{"compound": "diamond cubic Si", "space_group": "Fd-3m", "system": "F on Si's site, neutral, 1 unpaired electron, F relaxed off the site, like an interstitial beside a vacancy, 1e20 defects/cm³", "method": "r2SCAN + T-matrix and Boltzmann transport", "remark": "this method missed its lab check; leaves out scattering by the defect's spin or reorientation; rough, as its spin state depends on the k-points; rough, as an atom is too loosely held to be harmonic", "average phonon-defect relaxation rate 1/τ at 1 THz, mass mismatch only [ns⁻¹]": 0.0027, "average phonon-defect relaxation rate 1/τ at 1.5 THz, mass mismatch only [ns⁻¹]": 0.014, "average phonon-defect relaxation rate 1/τ at 2 THz, mass mismatch only [ns⁻¹]": 0.049, "average phonon-defect relaxation rate 1/τ at 3 THz, mass mismatch only [ns⁻¹]": 0.35, "average phonon-defect relaxation rate 1/τ at 4 THz, mass mismatch only [ns⁻¹]": 2.2, "average phonon-defect relaxation rate 1/τ at 6 THz, mass mismatch only [ns⁻¹]": 6.8}
{"compound": "BN", "space_group": "F-43m", "system": "F on N's site, neutral, 1e20 defects/cm³", "method": "PBEsol (partly with r2SCAN force constants) + T-matrix and Boltzmann transport", "remark": "the same calculation in r2SCAN missed its lab check; from a small supercell, whose images affect the defect strongly; rough, as a distortion around the defect is nearly unstable", "average phonon-defect relaxation rate 1/τ at 3 THz, mass mismatch only [ns⁻¹]": 0.0037, "average phonon-defect relaxation rate 1/τ at 4 THz, mass mismatch only [ns⁻¹]": 0.012, "average phonon-defect relaxation rate 1/τ at 6 THz, mass mismatch only [ns⁻¹]": 0.069, "average phonon-defect relaxation rate 1/τ at 8 THz, mass mismatch only [ns⁻¹]": 0.25, "average phonon-defect relaxation rate 1/τ at 12 THz, mass mismatch only [ns⁻¹]": 2.1, "average phonon-defect relaxation rate 1/τ at 16 THz, mass mismatch only [ns⁻¹]": 9.2}